formula; space group; system; method; remark; electron affinity [eV]
TiZr2Se6; -; free-standing 2D crystal; LDA; -; 5.55
Sn3SSe3Te2; -; sheet; r2SCAN; doubtful; 5.53
trigonal Pd3P2S8 (palladium thiophosphate); P-3m1, no. 164; free-standing 2D crystal, 2-layer-thick film; r2SCAN; -; 4.73
orthorhombic K3Cl2Br (001); Immm, no. 71; 6.9 Å thick; PBE; -; 1.56
wurtzite tin carbide (11-20); -; film thickness: 5.3 Å, termination: H; PBEsol; -; 1.98
SnGeS4; -; free-standing 2D crystal; PBE+D3(BJ); -; 5.33
AlGaAs2; -; slab model of the (11-20) surface, thickness ≈ 10 Å, indexed as {110} in the underlying cubic cell; r2SCAN+D3(BJ); -; 4.29
W4TeS7; -; free-standing 2D crystal; HSE06; doubtful: the step to a band edge, which was taken from another method's bands, may not hold here; 5.64
alpha-PbO; P4/nmm; sheet, 2 layers; LDA; -; 2.65
defect stannite zinc indium selenide (101); I-42m, no. 121; 15.3 Å thick; r2SCAN; -; 4.74
vacancy-ordered double perovskite cesium tin(IV) iodide (111); -; 13.3 Å thick; PBE; -; 4.99
rhombohedral Mg2AsI (11-20); R3m, no. 160; 8.9 Å thick; PBE; -; 3.75